DFT results

* wurtzite AlN, Zr-Si pair (Zr_Al–Si_Al), charge 0, spin 1, about C1 symmetry, nucleus: N with 1 Si at 1.71 Å, 2 Al at 1.86 to 1.92 Å and 1 Zr at 2.18 Å, 2.18 Å from the atom with the most spin: HSE06 a_iso(¹⁴N) 1.83 MHz, axial part b of the ¹⁴N hyperfine interaction (A∥ = a_iso + 2b) 1.02 MHz, integrated spin magnetization in the atom's Voronoi volume 0.094 electrons, Ns↑ − Ns↓ in the atom's PAW sphere 0.001 electrons, p contribution to the site's PAW-sphere spin magnetisation 0.012 electrons